PET-OMAD-S (machine-learned potential) gives Sb4AlP4As in I-4m2 (in the In4AlP4As lattice) (remark: without LO-TO splitting) a highest-frequency Γ mode without LO–TO splitting of 493 cm-1.
PET-OMat-S (machine-learned potential) gives NiCu4 in I4/m (remark: without LO-TO splitting) a highest-frequency Γ mode without LO–TO splitting of 238 cm-1.
HSE06 predicts that Si2Ge3C in Imm2 (biaxially strained by +1% in the (001) plane, cell otherwise fixed) (remark: without LO-TO splitting) has a highest-frequency Γ mode without LO–TO splitting of 657 cm-1.
MACE-MPA-0 (machine-learned potential) predicts that La2Ba2S3OCl2 in Pm (remark: without LO-TO splitting) has a highest-frequency Γ mode without LO–TO splitting of 393 cm-1.
LDA predicts that Pb2SeTe in P4/nmm (remark: without LO-TO splitting) has a highest-frequency Γ mode without LO–TO splitting of 126 cm-1.
SevenNet-0 (machine-learned potential) gives Pd3In in Pm-3m (-1.6% strain applied along the [110] axis) (remark: without LO-TO splitting) a highest-frequency Γ mode without LO–TO splitting of 173 cm-1.
r2SCAN predicts that Ag2CdSiSSe3 in Cm (biaxially strained by +2% in the (001) plane, cell otherwise fixed) (remark: without LO-TO splitting) has a highest-frequency Γ mode without LO–TO splitting of 452 cm-1.
MACE-MPA-0 (machine-learned potential) predicts that BaNb2O6 in C2/m (remark: without LO-TO splitting) has a highest-frequency Γ mode without LO–TO splitting of 796 cm-1.